Simulation summary

r2SCAN+rVV10 run on short-circuited Ir/o-Hf0.5Zr0.5O2/Ir heterostructure (polar Pca2_1 phase, all layers (111)-oriented), 6 cation planes thick, ordered alloy, fcc Ir strained to fit the film, abrupt single-domain model, polarization counted from cubic fluorite, with 1/2 O added and 1/2 H added for each outermost cation at its top interface, polarized away from the top interface, at the interface that the polarization points toward (remark: not checked against measurements) finished: 2D density of O(film)···Ir(electrode) close contacts = 6.6 per nm², smallest interatomic separation between film-side O and electrode-side Ir = 2.03 Å, average O–Ir contact length (O in the film, Ir in the electrode) = 2.09 Å, 2D density of Zr(film)···Ir(electrode) close contacts = 15.5 per nm², smallest interatomic separation between film-side Zr and electrode-side Ir = 2.90 Å, average Zr–Ir contact length (Zr in the film, Ir in the electrode) = 3.33 Å